Calculations on a (001)-oriented surface of CaH4Rb2 (I4/mmm, no. 139) (thickness t = 21.9 Å) with HSE06@PBE yield a VBM depth below vacuum of 4.8 eV. With PBEsol, we obtain for a neutral Cs interstitial in Cs2GeCl6 (Fm-3m) (36-atom cell) a greatest distance moved by any host atom of 0.186 Å. Calculations on ordered Si1.5Ge0.5C (C2221, no. 20) with PET-OMat-S (machine-learned potential) yield a softest optical mode frequency at q = 0 (negative if unstable) of 147.9 1/cm. With PBE+D3(BJ), we obtain for a Bi dopant on a Se site in 2H β-gallium(II) selenide (25% Bi-doped) a lattice parameter a of 3.761 Å, a unit-cell parameter c of 16.69 Å, a ⟨dNN⟩ (dopant site, 3-fold coordination) of 2.812 Å and a change in average atomic volume of 4.106 %.